formula; space group; theory; average As-site bond length (6 nearest neighbors) [angstrom]
AgH4AsO4; P2/m; PBE+D3(BJ); 2.186
AsSbSeTe2; Cm; PBEsol; 2.867
AsVSe2Te2; P2/m; PBE+D3(BJ); 2.687
Bi3AsSeTe5; Cm; r2SCAN; 3.003
As2I2F11; C2; r²SCAN+D3(BJ); 1.757
Lu3In2As5; C2/m; LDA; 2.806
Ca4AsNbS8; C2/m; PBE; 2.524
AsSb3Se3Te3; Cm; PBE+D3(BJ); 2.833